Calculated properties

divanadium carbide in P-3m1, same cell size and shape as Ta2C
functional: SevenNet-l3i5 (machine-learned potential)
remark: without LO-TO splitting
highest phonon wavenumber at q = 0 (without LO–TO splitting): 519 cm⁻¹

SnGeBi4Te8 in C2/m
functional: r2SCAN+rVV10
effective mass of electrons: 0.14 m_0

W4HfSe10 in P-3m1
functional: PET-MAD-S 1.6 (machine-learned potential)
remark: doubtful: it includes the strain energy of another functional's geometry
E_form: -0.56 eV atom⁻¹

Au3RbS2 in C2/m
functional: TPSSh
theoretical E_g (direct): 2.262 eV

Ir10TiTa in Pmmm
functional: r2SCAN-L
mean density of states in a window of roughly ±0.4 eV centred on E_F: 0.760 states/eV per atom

NbTaSrBa3O9 in P3m1, (0001) plane strained biaxially by +1%
functional: GW (G0W0@HSE06)
theoretical band-gap energy: 5.26 eV

Ag2SrSeTe in P3m1
functional: HSE06
E_form: -0.96 eV atom⁻¹

GaB2P2Sb in P3m1
functional: PBEsol
min. optical phonon freq. at Γ (imag. as negative): 83.88 cm⁻¹

In3Pd2 in P-3m1, (0001) plane strained biaxially by +2.4%
functional: PBEsol
volume per atom: 20.3 A^3/atom

NiPt2Fe in P4/mmm, +0.5% [100] uniaxial strain
functional: MACE-MPA-0 (machine-learned potential)
strain energy E_s: 0.212 meV atom⁻¹
uniaxial stress σ (positive in tension): 0.963 GPa

Hg2Cd2SeTe3 in Cm
functional: PET-OMat-S (machine-learned potential)
bulk modulus B_0: 36 GPa

SnNiPd2 in P4/mmm
functional: HSEsol
volume per atom: 14.4 A^3/atom

InAu2Mn in Pmmm
functional: PBEsol
mean density of states in a window of roughly ±0.4 eV centred on E_F: 0.520 states/eV per atom
maximum spin magnetic moment on a single atom: 3.761 μB
magnetocrystalline anisotropy energy density (positive for an easy axis): -0.595 MJ/m³
atomic orbital magnetic moment (most magnetic element): -0.011 μB

Ga4Au3AgO8 in R-3m
functional: r2SCAN+D3(BJ)
remark: doubtful: it includes the strain energy of another functional's geometry
E_form: -1.42 eV atom⁻¹

beta-cristobalite silica in I-42d, +2.25% shear deformation between [100] and [001]
functional: HSE06+BSE
binding energy of the lowest zero-momentum exciton: 1.327 eV
refractive index at λ = 589 nm from the Bethe–Salpeter equation: 1.521
measured: unstrained SiO2 (amorphous): refractive index 1.458 (fibre core); unstrained SiO2 (α-quartz, P3121): exciton binding energy 0.6 eV (single crystal, approximate, absorption edge minus first exciton peak)

WCo2Si2 in I4/mmm
functional: LDA
E_form: -0.28 eV atom⁻¹

HgNa4P2 in R-3m, +1.5% [0001] uniaxial strain
functional: PBEsol
avg. transverse strain ε_T: -0.257 %

Al2Cu3Ir2Nb in P3m1
functional: SevenNet-0 (machine-learned potential)
min. optical phonon freq. at Γ (imag. as negative): 50.91 cm⁻¹

CdPt2Sc in P4/mmm
functional: r2SCAN
unit-cell parameter a: 3.425 Å
cell length c: 5.927 Å
volumetric mass density: 13.07 g/cm^3
average nearest-neighbor distance: 2.833 Å
min. Pt–1NN distance: 2.827 Å
maximum first-shell bond length around platinum: 3.010 Å

Cd2GeS4 in I-42m
functional: HSE06
volume per atom: 25.8 A^3/atom

Mg2GeSiP4 in I-4
functional: r2SCAN
E_form: -0.46 eV atom⁻¹

β-GaCo, +3.6% [001] uniaxial strain
functional: HSE06
mean density of states in a window of roughly ±0.2 eV centred on E_F: 0.355 states/eV per atom
mean magnitude of the group velocity on the Fermi surface: 3.228 10⁵ m/s

V3WC4 in P4/mmm
functional: r2SCAN
remark: doubtful
G_Hill: 227.2 GPa
polycrystalline Young's modulus (Hill): 555.6 GPa
elastic stiffness constant C33: 728.7 GPa
Poisson's ratio ν_H in the Hill approximation: 0.223
longitudinal wave speed c_L in a polycrystal: 8.635 km/s
polycrystalline shear wave velocity: 5.157 km/s

nickel tantalate in Cmmm
functional: PET-OMat-S (machine-learned potential)
remark: not the ground state
G_Hill: 81.31 GPa
polycrystalline Young's modulus (Hill): 212.4 GPa
Poisson's ratio ν_H in the Hill approximation: 0.306
longitudinal wave speed c_L in a polycrystal: 5.977 km/s
polycrystalline shear wave velocity: 3.159 km/s
elastic Debye temperature θ_D: 463.1 K